Computed values

Calculations on HgZn2Se3 (Imm2) with GGA-PBEsol yield a transverse wave speed cT in a polycrystalline solid of 1.886 km s⁻¹ and an elastic Debye temperature θD of 217.4 K.

With HSE, we obtain for RbK2NaBr4 (P2/m) a transverse wave speed cT in a polycrystalline solid of 1.641 km s⁻¹ and an elastic Debye temperature θD of 164.8 K.

Calculations on TaNbWC2 (No. 10) with PET-MAD-S 1.6 (machine-learned potential) yield a transverse wave speed cT in a polycrystalline solid of 3.244 km s⁻¹ and an elastic Debye temperature θD of 465.3 K.

Calculations on Mg2Si2PSbAs2 (No. 5) with SevenNet-l3i5 (machine-learned potential) yield a transverse wave speed cT in a polycrystalline solid of 2.362 km s⁻¹ and an elastic Debye temperature θD of 271.1 K.

Calculations on Cu2GaAlSe2S2 (No. 1) with PET-OMat-S (machine-learned potential) yield a transverse wave speed cT in a polycrystalline solid of 2.642 km s⁻¹ and an elastic Debye temperature θD of 320.9 K.

With GAM, we obtain for CdHg2TeSSe (No. 4) a transverse wave speed cT in a polycrystalline solid of 1.425 km s⁻¹ and an elastic Debye temperature θD of 148.5 K.

With MACE-MPA-0 (machine-learned potential), we obtain for Nb4CN3 (No. 42) a transverse wave speed cT in a polycrystalline solid of 4.174 km s⁻¹ and an elastic Debye temperature θD of 624.9 K.

Calculations on Hf2ZrSe4S2 (Cm) with PET-MAD-S 1.6 (machine-learned potential) yield a transverse wave speed cT in a polycrystalline solid of 2.197 km s⁻¹ and an elastic Debye temperature θD of 248.3 K.

With PET-MAD-S 1.6 (machine-learned potential), we obtain for Y2NbVO8 (No. 119) a transverse wave speed cT in a polycrystalline solid of 3.270 km s⁻¹ and an elastic Debye temperature θD of 454.0 K.

Calculations on Sn3Ge3Se3STe2 (No. 8) with GGA-PBEsol yield a transverse wave speed cT in a polycrystalline solid of 2.066 km s⁻¹ and an elastic Debye temperature θD of 232.5 K.

Calculations on Pb4SeS3 (Pm-3m) with PET-OMAD-S (machine-learned potential) yield a transverse wave speed cT in a polycrystalline solid of 1.767 km s⁻¹ and an elastic Debye temperature θD of 197.3 K.

Calculations on Mg4CdZnO6 (Pm) with SevenNet-l3i5 (machine-learned potential) yield a transverse wave speed cT in a polycrystalline solid of 2.948 km s⁻¹ and an elastic Debye temperature θD of 392.9 K.

With PET-MAD-S 1.6 (machine-learned potential), we obtain for K4Pb2BiSb3 (No. 8) a transverse wave speed cT in a polycrystalline solid of 1.192 km s⁻¹ and an elastic Debye temperature θD of 112.8 K.

With GGA-PBEsol, we obtain for RbK2H3 (No. 71) a transverse wave speed cT in a polycrystalline solid of 1.713 km s⁻¹ and an elastic Debye temperature θD of 196.2 K.

Calculations on ordered Sc0.5In0.5N (No. 31) with GGA-PBEsol yield a transverse wave speed cT in a polycrystalline solid of 2.948 km s⁻¹ and an elastic Debye temperature θD of 402.6 K.

With GGA-PBEsol, we obtain for Cr2Ni (No. 69) a transverse wave speed cT in a polycrystalline solid of 3.367 km s⁻¹ and an elastic Debye temperature θD of 508.7 K.

Calculations on TiNb2Fe2Pd (No. 107) with MACE-MPA-0 (machine-learned potential) yield a transverse wave speed cT in a polycrystalline solid of 2.219 km s⁻¹ and an elastic Debye temperature θD of 304.0 K.

With GGA-PBEsol, we obtain for CdZn5SSe5 (Pm) a transverse wave speed cT in a polycrystalline solid of 2.236 km s⁻¹ and an elastic Debye temperature θD of 263.3 K.

Calculations on Cs2AcLaTeS3 (No. 6) with GGA-PBEsol yield a transverse wave speed cT in a polycrystalline solid of 1.892 km s⁻¹ and an elastic Debye temperature θD of 191.3 K.

Calculations on Fe6PbSi (No. 123) with r²SCAN (remark: doubtful: it relaxed to a cell whose proportions differ from the given one's by over 8%) yield a transverse wave speed cT in a polycrystalline solid of 1.980 km s⁻¹ and an elastic Debye temperature θD of 282.5 K.

Calculations on YTaN2O (No. 26) with GGA-PBEsol yield a transverse wave speed cT in a polycrystalline solid of 3.404 km s⁻¹ and an elastic Debye temperature θD of 486.6 K.

Calculations on Ir4Sb3AsTe4 (No. 8) with MACE-MPA-0 (machine-learned potential) yield a transverse wave speed cT in a polycrystalline solid of 2.512 km s⁻¹ and an elastic Debye temperature θD of 293.4 K.

With GGA-PBEsol, we obtain for Cs2LiAg3Cl4I2 (P1) a transverse wave speed cT in a polycrystalline solid of 0.914 km s⁻¹ and an elastic Debye temperature θD of 96.56 K.

Calculations on HfTiNi2W2 (Imm2) with HSE12s yield a transverse wave speed cT in a polycrystalline solid of 2.357 km s⁻¹ and an elastic Debye temperature θD of 317.4 K.